First-principles data

hexagonal Ti3V2Si3 (#193) (-3% (10-10) biaxial strain, out-of-plane dimension fixed) was studied in PET-OMAD-S (machine-learned potential), where its ΔE vs. the undeformed cell equals 30.49 meV atom⁻¹ and its average in-plane stress (tensile positive) equals -12.42 GPa. Sc2GaAlO6 (Cm) (-1.5% uniaxial strain along [100], other dimensions held) was studied in MACE-MPA-0 (machine-learned potential), where its ΔE vs. the undeformed cell equals 1.353 meV atom⁻¹ and its uniaxial stress (+ tensile, − compressive) equals -2.623 GPa. rhombohedral NaHF2 (#166) (-3.6% [0001] uniaxial strain) was studied in r2SCAN, where its ΔE vs. the undeformed cell equals 3.546 meV atom⁻¹ and its uniaxial stress (+ tensile, − compressive) equals -2.769 GPa. rhombohedral TiCrC2 (#166) (under biaxial strain of -1.6% in the (0001) plane) was studied in PET-MAD-S 1.6 (machine-learned potential), where its ΔE vs. the undeformed cell equals 8.080 meV atom⁻¹ and its average in-plane stress (tensile positive) equals -8.947 GPa. monoclinic SrCu2N2 (#10) (under biaxial strain of -1.5% in the (010) plane) was studied in SevenNet-0 (machine-learned potential), where its ΔE vs. the undeformed cell equals 3.476 meV atom⁻¹ and its average in-plane stress (tensile positive) equals -2.655 GPa. Within PET-OMat-S (machine-learned potential), orthorhombic SnGeN2 (#46) (+3% (010) biaxial strain, out-of-plane dimension fixed) is found to have a ΔE vs. the undeformed cell of 18.84 meV atom⁻¹ and an average in-plane stress (tensile positive) of 6.586 GPa. Within rev-vdW-DF2, monoclinic MgSnZn2O4 (#8) (+4.5% [001] uniaxial strain) is found to have a ΔE vs. the undeformed cell of 4.444 meV atom⁻¹ and a uniaxial stress (+ tensile, − compressive) of 2.442 GPa. Within CHGNet 0.3.0 (machine-learned potential), cubic Fe7Ni (#229) (+1.6% (111) biaxial strain, out-of-plane dimension fixed) is found to have a ΔE vs. the undeformed cell of 4.111 meV atom⁻¹ and an average in-plane stress (tensile positive) of 3.427 GPa. Ag2Cu3Se4 (P-43m) (+1.6% biaxial strain in the (001) plane, other dimensions held) was studied in SevenNet-l3i5 (machine-learned potential), where its ΔE vs. the undeformed cell equals 3.653 meV atom⁻¹ and its average in-plane stress (tensile positive) equals 1.570 GPa. orthorhombic HfTiN (#31) (+2.4% [010] uniaxial strain) was studied in PBE, where its ΔE vs. the undeformed cell equals 3.509 meV atom⁻¹ and its uniaxial stress (+ tensile, − compressive) equals 3.671 GPa. alpha-quartz SiO2 (#154) (+2.4% [0001] uniaxial strain) was studied in non-SCC DFTB (tight binding), where its ΔE vs. the undeformed cell equals 1.523 meV atom⁻¹ and its uniaxial stress (+ tensile, − compressive) equals 1.624 GPa. Within rigid-ion Morse (force field), ZrTi3O8 (Cm) (+1.6% biaxial strain in the (100) plane) is found to have a ΔE vs. the undeformed cell of 5.069 meV atom⁻¹ and an average in-plane stress (tensile positive) of 3.886 GPa. rhombohedral Bi2Te2Se (#166) (under biaxial strain of -4.5% in the (0001) plane) was studied in PBE+D3(BJ), where its ΔE vs. the undeformed cell equals 30.96 meV atom⁻¹ and its average in-plane stress (tensile positive) equals -3.635 GPa. tetragonal La2CuAl (#123) (-1% [001] uniaxial strain) was studied in PET-OMAD-S (machine-learned potential) (remark: doubtful: it relaxed to a cell whose proportions differ from the given one's by over 8%), where its ΔE vs. the undeformed cell equals 0.185 meV atom⁻¹ and its uniaxial stress (+ tensile, − compressive) equals -0.270 GPa. monoclinic KSbSe2 (#13) (under biaxial strain of -4.5% in the (100) plane) was studied in PBE, where its ΔE vs. the undeformed cell equals 12.49 meV atom⁻¹ and its average in-plane stress (tensile positive) equals -1.323 GPa. orthorhombic Pt5PdGe2Si (#38) (under biaxial strain of +2.4% in the (001) plane) was studied in MACE-MPA-0 (machine-learned potential), where its ΔE vs. the undeformed cell equals 6.852 meV atom⁻¹ and its average in-plane stress (tensile positive) equals 2.906 GPa.